First-principles data

* H2GeMoO6 (space group R-3), on the lattice of H2SnMoO6: DFT (PBE) theoretical energy gap 1.26 eV
* CoBrCl, sheet: HSEsol (remark: doubtful: the run may have ended in a false, metastable or unconverged electronic or spin state) theoretical energy gap 2.61 eV
* zinc-blende SiGe (space group F-43m), +2.4% biaxial strain in the (110) plane: DFT (PBE) theoretical energy gap 0.33 eV; vs expt.: Si0.5Ge0.5 (alloy, amorphous): optical gap 1.43 eV (film, hydrogenated a-Si,Ge:H, about 50 at.% Ge, magnetron sputtered, Tauc plot)
* Nb2CN (space group P3m1): DFT (PBE) theoretical energy gap 0.00 eV
* GeRb8S8Sn (space group F-43m, #216), ε_[001] = +0.5%, uniaxial: DFT (PBEsol) theoretical energy gap 2.03 eV
* Sc2AlBiO6 (space group R3), -1% biaxial strain in the (0001) plane: HSEsol theoretical energy gap 3.99 eV
* F6NiTi (space group Fm-3m, #225): B3LYP theoretical energy gap 5.09 eV
* Cl8HfZr (space group P-1, #2): HSE06@PBE theoretical energy gap 5.23 eV
* SSeSnZn, 2D form: DFT (PBEsol) theoretical energy gap 0.18 eV
* tin disulfide, 2D form: HSE06@PBE theoretical energy gap 2.41 eV
* potassium hexafluoronickelate(IV) (space group Fm-3m, #225): HSE06 hybrid DFT theoretical energy gap 4.16 eV
* BiCoInNi2 (space group P3m1, #156): WC theoretical energy gap 0.00 eV